With PBE, we obtain for CdZn₂Te₃ in No. 156 a length of lattice vector a of 4.469 Å, a c-axis lattice parameter of 11.01 Å, a crystal density of 5.457 g/cm3 and an average nearest-neighbor distance ⟨dNN⟩ of 2.705 Å.
Calculations on VMoSiN in No. 160 (at 1.5 GPa) with PBEsol yield a length of lattice vector a of 2.798 Å, a c-axis lattice parameter of 20.17 Å, a crystal density of 6.886 g/cm3 and an average nearest-neighbor distance ⟨dNN⟩ of 2.174 Å.
Calculations on Mg₃CdZn₂O₆ in No. 156 (-1% strain applied along the [112̄0] axis) with PBE yield a length of lattice vector a of 3.344 Å, a c-axis lattice parameter of 16.16 Å, a crystal density of 4.402 g/cm3, an average nearest-neighbor distance ⟨dNN⟩ of 2.009 Å, a shortest Cd–neighbor distance in the first coordination shell of 2.161 Å and a maximum first-shell bond length around cadmium of 2.261 Å.
With r2SCAN, we obtain for Be₅Sc in No. 191 a length of lattice vector a of 4.537 Å, a c-axis lattice parameter of 3.513 Å, a crystal density of 2.387 g/cm3, an average nearest-neighbor distance ⟨dNN⟩ of 2.262 Å, a shortest Be–neighbor distance in the first coordination shell of 2.191 Å and a maximum first-shell bond length around beryllium of 2.269 Å. When it is measured, a = 4.55, c = 3.5 Å (CaCu5 type) and the density is 2.381 g/cm³ (X-ray density).